Simulation summary

compound & space group & case & measured & method & remark & result \\
\hline
TiSeTe & R3m & - & - & PBE+D3(BJ) & - & mean density of states in a window of roughly ±0.2 eV centred on E$_F$ 0.535 states/eV per atom; mean magnitude of the group velocity on the Fermi surface 1.929 10⁵ m/s \\
AuAg$_2$ & P-3m1 & - & - & LDA & - & lowest zone-center optical phonon frequency (negative if imaginary) 59.87 cm-1 \\
In$_3$GaSe$_4$ & Pm & - & - & PBE+D3(BJ) & - & direction-averaged hole mass m$_h$ (harmonic mean) 0.112 m₀ \\
C & Fd-3m & +1.5% biaxial strain in the (111) plane, other dimensions held & unstrained C (diamond, Fd-3m): band gap 5.48 eV (298 K) & r²SCAN & - & calculated band gap 4.15 eV \\
SnGe$_3$Br$_8$ & P-6m2 & (0001) biaxial strain, ε = -4.5% & - & rev-vdW-DF2 & - & atomic volume 30.2 Å³ per atom \\
InAlN2 & P3m1 & +1% uniaxial strain along [0001] & - & GGA-PBE & - & atomic volume 13.5 Å³ per atom \\
ZrCuSi$_2$ & P4/nmm & (001) biaxial strain, ε = -3% & - & GGA-PBEsol & - & atomic volume 14.7 Å³ per atom \\
IrNi$_3$Si$_8$ & P4/mmm & - & - & PW91 & - & mean density of states in a window of roughly ±0.4 eV centred on E$_F$ 0.222 states/eV per atom \\
Fe2Co3Pt & Cmmm & -2% biaxial strain in the (001) plane & - & EAM (force field) & - & atomic volume 11.3 Å³ per atom \\
Heusler-type Mn$_3$Si & - & - & - & revPBE & doubtful & magnetic moment 0.26 μB per atom \\
Ni$_7$Al$_2$Ge$_2$ & P-6m2 & - & - & PET-OMat-S (machine-learned potential) & - & bulk modulus B 158 GPa \\
Cd$_2$SSe & Pmc2$_1$ & 25% unlike-species pairs, Pmc21 ordering & - & HSEsol & doubtful: it includes the strain energy of another functional's geometry & energy relative to the Pm ordering 1.375 meV/atom \\
α-Ta$_5$Si$_3$ & I4/mcm & relaxed from Fmmm & - & r²SCAN & - & mean density of states in a window of roughly ±0.4 eV centred on E$_F$ 0.324 states/eV per atom \\
LiCuNiO2 & Pnma & - & - & PBE+U & - & magnetic moment 0.40 μB per atom \\
ζ′-Au$_5$Sn & - & (10-10) biaxial strain, ε = +1.6% & - & LDA & doubtful & strain energy E$_s$ 5.263 meV/atom \\
Ni2NBr & P3m1 & at 15 GPa & - & GGA-PBEsol & - & mean density of states in a window of roughly ±0.2 eV centred on E$_F$ 0.929 states/eV per atom \\